Calculated properties

We ran HSE06 on r²SCAN geometries on a Zn atom (bonded to 4 O and 1 H; to 4 O without the defect; 1.93 Å from the defect) at an O vacancy holding one H (charge -1; as H on metal; the missing O was bonded to 1 In and 3 Zn; nearest metals Zn at 1.6 Å, Zn at 1.9 Å, In at 2.1 Å, Zn at 2.5 Å and Zn at 3.1 Å) in amorphous In-Zn oxide (In:Zn = 1:5) (remark: such values missed their lab check; a learned potential made the glass; it may ionize in a larger cell; metals trap two of the electrons, and in HSE06 such forms are almost never as stable as charge +1; the sign means little, as η is near 1) and found that its C_Q (e²qQ/h) of ⁶⁷Zn is -23.6 MHz.
We ran LAK on r²SCAN geometries on a Zn atom (neighbours O at 2.00, 2.02 and 2.03 Å; H at 1.64 Å; nearest metal Zn at 2.86 Å; 1.64 Å from the defect) at interstitial H (charge -1; as H on metal; nearest metals Zn at 1.6 Å, Zn at 1.8 Å, Zn at 2.7 Å, Zn at 3.0 Å and Ga at 3.1 Å) in amorphous InGaZnO_x (In/Ga/Zn molar ratio 1/1/4) (remark: such values missed their lab check; a learned potential made the glass; usually not the lowest form at this charge) and found that its C_Q (e²qQ/h) of ⁶⁷Zn is -18.8 MHz and its η (EFG) is 0.33.
When a Zn atom (bonded to 4 O; 2.33 Å from the defect) at an O vacancy with one H 2.6 Å away (charge -1; as H on metal; the missing O was bonded to 2 In and 1 Zn; the metals nearest to the vacant site are Zn at 1.7 Å, In at 1.7 Å, In at 1.9 Å, In at 3.2 Å and Zn at 3.7 Å) in a-InZnO (In:Zn = 1:2) is calculated with DFT-r2SCAN (remark: such values missed their lab check; a learned potential made the glass; metals trap two of the electrons, and in HSE06 such forms are almost never as stable as charge +1), the C_Q (e²qQ/h) of ⁶⁷Zn is -15.8 MHz and the η (EFG) is 0.51.
When a Zn atom (bonded to 4 O at 1.88 to 2.05 Å) in amorphous InGaZnO_x (In/Ga/Zn molar ratio 4/1/1) (pristine structure from quench run 7) is calculated with LAK on r²SCAN geometries (remark: such values missed their lab check; a learned potential made the glass), the C_Q (e²qQ/h) of ⁶⁷Zn is 21.8 MHz.
We ran DFT-r2SCAN on a Zn atom (bonded to 4 O; 2.10 Å from the defect) at an O vacancy (charge +2; the missing O was bonded to 2 In and 2 Zn; nearest metals Zn at 2.1 Å, In at 2.3 Å, In at 2.3 Å, Zn at 2.4 Å and Zn at 3.5 Å) in amorphous InGaZnO_x (In/Ga/Zn molar ratio 2/1/3) (remark: such values missed their lab check; a learned potential made the glass) and found that its C_Q (e²qQ/h) of ⁶⁷Zn is 26.4 MHz and its η (EFG) is 0.49.
We ran r²SCAN with semicore states on a Zn atom (bonded to 5 O at 2.01 to 2.19 Å) in amorphous In-Zn oxide (In:Zn = 5:1) (defect-free, quenched sample 5) (remark: such values missed their lab check; a learned potential made the glass) and found that its C_Q (e²qQ/h) of ⁶⁷Zn is -9.6 MHz.
We ran DFT-r2SCAN on a Zn atom (bonded to 4 O; 2.87 Å from the defect) (the higher in coupling of 2 such) at an O vacancy (charge +2; the missing O was bonded to 2 In and 2 Zn; nearest metals In at 2.4 Å, In at 2.5 Å, Zn at 2.5 Å, Zn at 2.9 Å and Zn at 2.9 Å) in a-InZnO (In:Zn = 1:3) (remark: such values missed their lab check; a learned potential made the glass) and found that its C_Q (e²qQ/h) of ⁶⁷Zn is 24.9 MHz and its η (EFG) is 0.58.
We ran DFT-r2SCAN on a Zn atom (bonded to 4 O; 2.30 Å from the defect) at interstitial H (charge +1; as a hydroxyl; nearest metals Zn at 2.3 Å, Zn at 2.3 Å, Zn at 2.5 Å, Zn at 2.6 Å and Zn at 2.6 Å) in amorphous Ga-Zn oxide (Ga:Zn = 1:5) (remark: such values missed their lab check; a learned potential made the glass) and found that its C_Q (e²qQ/h) of ⁶⁷Zn is 27.7 MHz and its η (EFG) is 0.32.
We ran HSE06 on r²SCAN geometries on a Zn atom (bonded to 4 O; 3.97 Å from the defect) at an O vacancy holding one H (charge -1; as H on metal; the missing O was bonded to 1 In, 2 Ga and 1 Zn; nearest metals Zn at 1.6 Å, Ga at 2.0 Å, Ga at 2.1 Å, In at 2.5 Å and Ga at 2.9 Å) in amorphous InGaZnO_x (In/Ga/Zn molar ratio 2/3/1) (remark: such values missed their lab check; a learned potential made the glass; it may ionize in a larger cell; metals trap two of the electrons, and in HSE06 such forms are almost never as stable as charge +1) and found that its C_Q (e²qQ/h) of ⁶⁷Zn is 26.0 MHz.
When a Zn atom (bonded to 4 O at 1.98 to 2.03 Å) in a-GaZnO (Ga:Zn = 5:1) (pristine structure from quench run 3) is calculated with r²SCAN with semicore states (remark: such values missed their lab check; a learned potential made the glass), the C_Q (e²qQ/h) of ⁶⁷Zn is 21.6 MHz.
When a Zn atom (bonded to 4 O; 3.71 Å from the defect) at an O vacancy (charge +2; the missing O was bonded to 2 Ga and 1 Zn; nearest metals Ga at 3.0 Å, Zn at 3.0 Å, Ga at 3.0 Å, Ga at 3.0 Å and Ga at 3.7 Å) in a-GaZnO (Ga:Zn = 1:1) is calculated with LAK on r²SCAN geometries (remark: such values missed their lab check; a learned potential made the glass; includes a lasting rearrangement of the glass), the C_Q (e²qQ/h) of ⁶⁷Zn is 17.7 MHz.
When a Zn atom (bonded to 4 O; 3.62 Å from the defect) at an O vacancy holding two H (charge 0; as two H on metals; the missing O was bonded to 2 Ga and 2 Zn; nearest metals Zn at 1.9 Å, Ga at 2.0 Å, Ga at 2.1 Å, Zn at 2.4 Å and Zn at 3.4 Å) in amorphous InGaZnO_x (In/Ga/Zn molar ratio 1/3/2) is calculated with HSE06 on r²SCAN geometries (remark: such values missed their lab check; a learned potential made the glass), the C_Q (e²qQ/h) of ⁶⁷Zn is 25.0 MHz.